Computed values

PET-MAD-S 1.6 (machine-learned potential) run on Al2SnSe (I-42d) (remark: without LO-TO splitting) finished: highest-frequency Γ mode without LO–TO splitting = 344 cm^-1
optB86b-vdW run on LuScIn2 (P4/mmm, #123) finished: N(E) within ~0.4 eV of EF = 0.826 states/eV per atom
PET-OMAD-S (machine-learned potential) run on ordered Sc0.6In0.4N (Immm, #71) finished: ΔHf = -1.16 eV per atom
PBEsol+D3 run on ZnSb2S (R3m, #160) finished: bulk modulus = 46 GPa
SOGGA run on NaAu2PSe4 (I222, #23), pressurized to 1.5 GPa (remark: without LO-TO splitting) finished: highest-frequency Γ mode without LO–TO splitting = 421 cm^-1
PET-OMat-S (machine-learned potential) run on Nb5VCN5 (P3m1, #156) finished: elastic constant C44 = 173.4 GPa, polycrystalline Poisson's ratio ν (Hill average) = 0.236, longitudinal wave velocity of the polycrystalline aggregate = 8.586 km s⁻¹, transverse acoustic velocity vT in polycrystalline form = 5.047 km s⁻¹, Debye temperature derived from elastic moduli = 752.8 K
PET-OMat-S (machine-learned potential) run on HfTiW (Imma, #74) finished: ΔHf = -0.02 eV per atom
LDA run on RbLiCdO2 (C2/m, #12), biaxial ε∥ = +1%, (001) plane finished: calculated Eg = 1.20 eV
r²SCAN run on MgBeZn2S4 (R3m, #160) finished: lattice constant a = 3.765 angstrom, c-axis length = 37.19 angstrom, ρ = 3.190 g/cm3, average nearest-neighbour interatomic distance = 2.261 angstrom
PET-OMat-S (machine-learned potential) run on Lu2HfN3 (P-3m1, #164), keeping the Y2HfN3 lattice finished: lowest Γ-point phonon frequency excluding acoustic modes (imaginary reported as negative) = 85.84 cm^-1
HSE06 run on YScSeS (Pm, #6) finished: N(E) within ~0.4 eV of EF = 0.244 states/eV per atom, maximum zone-centre phonon frequency ω_max of the modelled cell = 338.3 cm^-1, formation energy referenced to the R3m phases of YScSe2 and YScS2 = 7.661 meV/atom
PBEsol+DMFT run on TiWVC3 (P3m1), +1% biaxial strain in the (10-10) plane finished: largest local d moment surviving at long times in the paramagnet = 0.204 Bohr magnetons, maximum short-time (τ = 0) d-shell moment = 1.751 Bohr magnetons, mass enhancement factor = 1.137